the GSF structure at u = ½ of 1/3[1-100] on the (0001) plane of hcp Ru0.833Mo0.167 (random alloy) (no segregation) was studied in RPBE on r²SCAN geometries (remark: not checked against measurements), where its generalized stacking-fault energy γ_GSF equals 750 mJ/m².

Within RPBE on r²SCAN geometries, the midpoint of the slip by 1/6[11-2] on (111) in a random fcc Al0.667Zn0.333 alloy (without segregation) (remark: not checked against measurements) is found to have a generalized stacking-fault energy γ_GSF of 133 mJ/m².

Within DFT (r2SCAN), the midpoint of the slip by 1/6[11-2] on (111) in a random fcc Al0.917Ag0.083 alloy (without segregation) (remark: not checked against measurements) is found to have a generalized stacking-fault energy γ_GSF of 198 mJ/m².

Within DFT (r2SCAN), the GSF structure at u = ½ of 1/3[1-100] on the (0001) plane of hcp Ru0.833Rh0.167 (random alloy) (no segregation) (remark: not checked against measurements) is found to have a generalized stacking-fault energy γ_GSF of 883 mJ/m².

the fault with slip vector ½ × 1/6[11-2] on (111) in a random fcc Al0.917Mg0.083 alloy (no segregation) was studied in RPBE on r²SCAN geometries (remark: not checked against measurements), where its generalized stacking-fault energy γ_GSF equals 136 mJ/m².

the halfway point of the 1/2[1-11](110) slip path in a random bcc Mo0.833Re0.167 alloy (no segregation) was studied in PBEsol on r²SCAN geometries (remark: not checked against measurements), where its generalized stacking-fault energy γ_GSF equals 1296 mJ/m².

the fault with slip vector ½ × 1/6[11-2] on (111) in a random fcc Cu0.75Au0.25 alloy (no segregation) was studied in PBEsol on r²SCAN geometries (remark: not checked against measurements), where its generalized stacking-fault energy γ_GSF equals 146 mJ/m².

Within PBEsol on r²SCAN geometries, the fault with slip vector ½ × 1/6[11-2] on (111) in a random fcc Cu0.917Ti0.083 alloy (no segregation) (remark: not checked against measurements) is found to have a generalized stacking-fault energy γ_GSF of 164 mJ/m².